First-principles data

theta-Al2O3 in C2/m, +0.5% uniaxial strain along [010] | DFT-PBE | E_strain: 0.253 meV atom⁻¹ | uniaxial stress σ (positive in tension): 1.649 GPa